{"formula": "(Sr0.1Ca0.9)2CuO3", "sg": "Immm", "case": "random alloy", "xc": "r2SCAN meta-GGA", "heat of formation [eV atom⁻¹]": -2.40}
{"formula": "Y2MoO3(SeO3)3", "sg": "P-1", "case": "F on O's site, site 2i at 0.08 0.6 0.38", "xc": "r²SCAN with HSE06 band edges", "free-to-bound emission linewidth at 300 K (hole capture in charge state 0) [eV]": 0.72}
{"formula": "β-Ga2O3", "sg": "C2/m", "case": "complex formed by a Sn atom occupying a Ga lattice site and a Li atom occupying a Ga lattice site", "xc": "PBE0", "(2+/+) defect level above the top of the valence band [eV]": 1.18, "(+/0) defect level above the top of the valence band [eV]": 1.38, "(0/-) defect level above the top of the valence band [eV]": 1.57}
{"formula": "ordered AgGa0.5Al0.5S2", "sg": "I-4", "case": "(101)-oriented surface, outermost layer Ag, subsurface S, Ag, S and Ga, from the bulk band edges", "xc": "HSE06 hybrid DFT", "E_vac − E_CBM [eV]": 3.63}